## thortveitite-type Sc2Ge2O7 in C2/m
r2SCAN results
wavenumber of the most intense infrared band in the 770–1250 cm⁻¹ region: 1032 cm⁻¹
relative contribution of the most intense infrared peak in the range 770–1250 cm⁻¹ to the total intensity of the whole spectrum: 7 %
I_IR of the most intense line in the range 770–1250 cm⁻¹: 692 km/mol per formula unit
summed intensity of all IR-active modes within 770–1250 cm⁻¹ per unit volume: 5.05 km/mol per Å³

## I10NiY6 in P-1, #2
HSE06 results
calculated direct band gap: 0.98 eV
calculated E_g^SOC: 0.87 eV